Simulation summary

InGaZnO4 in the amorphous phase, Zn atom (neighbours O at 1.91, 1.98, 1.98 and 2.09 Å; nearest metal Zn at 2.98 Å; 2.79 Å from the defect) at interstitial H (charge +1; as a hydroxyl; nearest metals In at 2.4 Å, In at 2.7 Å, Zn at 2.8 Å, Ga at 2.8 Å and In at 2.9 Å) | HSE06 on r²SCAN geometries (remark: such values missed their lab check; a learned potential made the glass) | quadrupole coupling C_Q of ⁶⁷Zn: -26.1 MHz | field-gradient asymmetry η: 0.39
nitrogen at the coincidence-lattice interface between Ru(0001) and the Si-terminated (111) face of cubic 3C-SiC, most stable interstitial site, one solute atom per 0.76 nm², matched at 4:3 surface cells, rotated by 30°, SiC strained by 1.4% and 1.4% | r2SCAN (remark: not checked against measurements; an idealized interface, with no sites tried inside the SiC) | segregation energy from an interstitial site in bulk Ru (negative if bound): -1.92 eV